DFT results

compound  space group  case  method  remark  result
C12H12Br2CdN2O2  P-1, no. 2  hole transport  r2SCAN with spin–orbit coupling  The holes are so heavy that they may hop rather than move in bands, which the calculation assumes  Seebeck coefficient (1e+18 cm⁻³ doping, 600 K) 761 μV/K; Seebeck coefficient (1e+19 cm⁻³ doping, 600 K) 563 μV/K; Seebeck coefficient (1e+20 cm⁻³ doping, 600 K) 364 μV/K; Seebeck coefficient (1e+21 cm⁻³ doping, 600 K) 164 μV/K
ScBa3Te5  P6_3/mcm, no. 193  hole transport  HSE06 with spin–orbit coupling  -  Seebeck coefficient (1e+18 cm⁻³ doping, 600 K) 1 μV/K; Seebeck coefficient (1e+19 cm⁻³ doping, 600 K) 1 μV/K; Seebeck coefficient (1e+20 cm⁻³ doping, 600 K) -1 μV/K; Seebeck coefficient (1e+21 cm⁻³ doping, 600 K) -1 μV/K
TlSbP2S6  P21  holes  HSE06 with spin–orbit coupling  -  Seebeck coefficient (1e+18 cm⁻³ doping, 600 K) 723 μV/K; Seebeck coefficient (1e+19 cm⁻³ doping, 600 K) 524 μV/K; Seebeck coefficient (1e+20 cm⁻³ doping, 600 K) 326 μV/K; Seebeck coefficient (1e+21 cm⁻³ doping, 600 K) 127 μV/K
Ba3BO7P  P6_3mc, no. 186  electron carriers  HSE06 with spin–orbit coupling  -  Seebeck coefficient (1e+18 cm⁻³ doping, 600 K) -528 μV/K; Seebeck coefficient (1e+19 cm⁻³ doping, 600 K) -331 μV/K; Seebeck coefficient (1e+20 cm⁻³ doping, 600 K) -147 μV/K; Seebeck coefficient (1e+21 cm⁻³ doping, 600 K) -31 μV/K
Ga2Te2Se  Cc, no. 9  hole transport  r2SCAN with spin–orbit coupling  -  Seebeck coefficient (1e+18 cm⁻³ doping, 600 K) 553 μV/K; Seebeck coefficient (1e+19 cm⁻³ doping, 600 K) 358 μV/K; Seebeck coefficient (1e+20 cm⁻³ doping, 600 K) 190 μV/K; Seebeck coefficient (1e+21 cm⁻³ doping, 600 K) 74 μV/K
Li3BS3  Pnma, no. 62  electron carriers  r2SCAN with spin–orbit coupling  -  Seebeck coefficient (1e+18 cm⁻³ doping, 600 K) -711 μV/K; Seebeck coefficient (1e+19 cm⁻³ doping, 600 K) -513 μV/K; Seebeck coefficient (1e+20 cm⁻³ doping, 600 K) -316 μV/K; Seebeck coefficient (1e+21 cm⁻³ doping, 600 K) -131 μV/K
PdBaAs2  Cmcm, no. 63  electron carriers  HSE06 with spin–orbit coupling  -  Seebeck coefficient (1e+18 cm⁻³ doping, 600 K) 2 μV/K; Seebeck coefficient (1e+19 cm⁻³ doping, 600 K) 2 μV/K; Seebeck coefficient (1e+20 cm⁻³ doping, 600 K) 2 μV/K; Seebeck coefficient (1e+21 cm⁻³ doping, 600 K) 0 μV/K
ZrK2Ge2O7  C2/c, no. 15  electron carriers  HSE06 with spin–orbit coupling  -  Seebeck coefficient (1e+18 cm⁻³ doping, 600 K) -491 μV/K; Seebeck coefficient (1e+19 cm⁻³ doping, 600 K) -296 μV/K; Seebeck coefficient (1e+20 cm⁻³ doping, 600 K) -124 μV/K; Seebeck coefficient (1e+21 cm⁻³ doping, 600 K) -55 μV/K
TlH2PO3  Pna2_1, no. 33  electron carriers  r2SCAN with spin–orbit coupling  -  Seebeck coefficient (1e+18 cm⁻³ doping, 600 K) -567 μV/K; Seebeck coefficient (1e+19 cm⁻³ doping, 600 K) -370 μV/K; Seebeck coefficient (1e+20 cm⁻³ doping, 600 K) -184 μV/K; Seebeck coefficient (1e+21 cm⁻³ doping, 600 K) -52 μV/K
AlLiSe2  Pna2_1, no. 33  hole transport  HSE06 with spin–orbit coupling  -  Seebeck coefficient (1e+18 cm⁻³ doping, 600 K) 638 μV/K; Seebeck coefficient (1e+19 cm⁻³ doping, 600 K) 441 μV/K; Seebeck coefficient (1e+20 cm⁻³ doping, 600 K) 254 μV/K; Seebeck coefficient (1e+21 cm⁻³ doping, 600 K) 100 μV/K
BaH2TeO2F4  Pmn2_1, no. 31  hole transport  r2SCAN with spin–orbit coupling  The holes are so heavy that they may hop rather than move in bands, which the calculation assumes  Seebeck coefficient (1e+18 cm⁻³ doping, 600 K) 864 μV/K; Seebeck coefficient (1e+19 cm⁻³ doping, 600 K) 665 μV/K; Seebeck coefficient (1e+20 cm⁻³ doping, 600 K) 467 μV/K; Seebeck coefficient (1e+21 cm⁻³ doping, 600 K) 266 μV/K
TeO2  Fdd2, no. 43  electron carriers  r2SCAN with spin–orbit coupling  -  Seebeck coefficient (1e+18 cm⁻³ doping, 600 K) -567 μV/K; Seebeck coefficient (1e+19 cm⁻³ doping, 600 K) -371 μV/K; Seebeck coefficient (1e+20 cm⁻³ doping, 600 K) -198 μV/K; Seebeck coefficient (1e+21 cm⁻³ doping, 600 K) -106 μV/K
Ca5Te4Se  Immm, no. 71  electron carriers  HSE06 with spin–orbit coupling  -  Seebeck coefficient (1e+18 cm⁻³ doping, 600 K) -568 μV/K; Seebeck coefficient (1e+19 cm⁻³ doping, 600 K) -371 μV/K; Seebeck coefficient (1e+20 cm⁻³ doping, 600 K) -184 μV/K; Seebeck coefficient (1e+21 cm⁻³ doping, 600 K) -58 μV/K
half-Heusler IrHfSb  F-43m, no. 216  hole transport  HSE06 with spin–orbit coupling  -  Seebeck coefficient (1e+18 cm⁻³ doping, 600 K) 580 μV/K; Seebeck coefficient (1e+19 cm⁻³ doping, 600 K) 383 μV/K; Seebeck coefficient (1e+20 cm⁻³ doping, 600 K) 198 μV/K; Seebeck coefficient (1e+21 cm⁻³ doping, 600 K) 77 μV/K
MoMgO4  C2/c, no. 15  hole transport  HSE06 with spin–orbit coupling  -  Seebeck coefficient (1e+18 cm⁻³ doping, 600 K) 684 μV/K; Seebeck coefficient (1e+19 cm⁻³ doping, 600 K) 486 μV/K; Seebeck coefficient (1e+20 cm⁻³ doping, 600 K) 289 μV/K; Seebeck coefficient (1e+21 cm⁻³ doping, 600 K) 113 μV/K
AlF3  P4/mbm, no. 127  electron carriers  HSE06 with spin–orbit coupling  -  Seebeck coefficient (1e+18 cm⁻³ doping, 600 K) -507 μV/K; Seebeck coefficient (1e+19 cm⁻³ doping, 600 K) -311 μV/K; Seebeck coefficient (1e+20 cm⁻³ doping, 600 K) -136 μV/K
C5H7O2Tl  Iba2, no. 45  electron carriers  HSE06 with spin–orbit coupling  -  Seebeck coefficient (1e+18 cm⁻³ doping, 600 K) -671 μV/K; Seebeck coefficient (1e+19 cm⁻³ doping, 600 K) -473 μV/K; Seebeck coefficient (1e+20 cm⁻³ doping, 600 K) -278 μV/K; Seebeck coefficient (1e+21 cm⁻³ doping, 600 K) -109 μV/K
Zn2MgTeO6  C2/c, no. 15  electron carriers  HSE06 with spin–orbit coupling  -  Seebeck coefficient (1e+18 cm⁻³ doping, 600 K) -443 μV/K; Seebeck coefficient (1e+19 cm⁻³ doping, 600 K) -250 μV/K; Seebeck coefficient (1e+20 cm⁻³ doping, 600 K) -91 μV/K
Al3AgAs2Te2  P-4m2, no. 115  hole transport  HSE06 with spin–orbit coupling  -  Seebeck coefficient (1e+18 cm⁻³ doping, 600 K) 713 μV/K; Seebeck coefficient (1e+19 cm⁻³ doping, 600 K) 514 μV/K; Seebeck coefficient (1e+20 cm⁻³ doping, 600 K) 317 μV/K; Seebeck coefficient (1e+21 cm⁻³ doping, 600 K) 117 μV/K
α-Ta2SrO6  -  hole transport  HSE06 with spin–orbit coupling  The holes are so heavy that they may hop rather than move in bands, which the calculation assumes  Seebeck coefficient (1e+18 cm⁻³ doping, 600 K) 824 μV/K; Seebeck coefficient (1e+19 cm⁻³ doping, 600 K) 626 μV/K; Seebeck coefficient (1e+20 cm⁻³ doping, 600 K) 427 μV/K; Seebeck coefficient (1e+21 cm⁻³ doping, 600 K) 229 μV/K
ScSbSe3  P2_1/m, no. 11  hole transport  r2SCAN with spin–orbit coupling  The undoped crystal's own electrons and holes change the coefficient by 10 μV/K or more up to 10¹⁸ per cm³ at 900 K, and the second set's often at heavier doping and lower temperature too. Those values hang on the gap, and on giving electrons and holes the same relaxation time. r2SCAN usually makes a gap too narrow. HSE06 gives these bands a gap of 1.08 eV  Seebeck coefficient (1e+18 cm⁻³ doping, 600 K) 517 μV/K; Seebeck coefficient (1e+19 cm⁻³ doping, 600 K) 323 μV/K; Seebeck coefficient (1e+20 cm⁻³ doping, 600 K) 141 μV/K; Seebeck coefficient (1e+21 cm⁻³ doping, 600 K) 36 μV/K
Cu2CdO4  I41/a  electrons  HSE06 with spin–orbit coupling  -  Seebeck coefficient (1e+18 cm⁻³ doping, 600 K) -655 μV/K; Seebeck coefficient (1e+19 cm⁻³ doping, 600 K) -457 μV/K; Seebeck coefficient (1e+20 cm⁻³ doping, 600 K) -262 μV/K; Seebeck coefficient (1e+21 cm⁻³ doping, 600 K) -94 μV/K
Al3CuAs2Se2  P-4m2, no. 115  electron carriers  r2SCAN with spin–orbit coupling  -  Seebeck coefficient (1e+18 cm⁻³ doping, 600 K) -586 μV/K; Seebeck coefficient (1e+19 cm⁻³ doping, 600 K) -388 μV/K; Seebeck coefficient (1e+20 cm⁻³ doping, 600 K) -199 μV/K; Seebeck coefficient (1e+21 cm⁻³ doping, 600 K) -68 μV/K
Be2GeSiP4  I-4, no. 82  hole transport  r2SCAN with spin–orbit coupling  -  Seebeck coefficient (1e+18 cm⁻³ doping, 600 K) 627 μV/K; Seebeck coefficient (1e+19 cm⁻³ doping, 600 K) 429 μV/K; Seebeck coefficient (1e+20 cm⁻³ doping, 600 K) 240 μV/K; Seebeck coefficient (1e+21 cm⁻³ doping, 600 K) 84 μV/K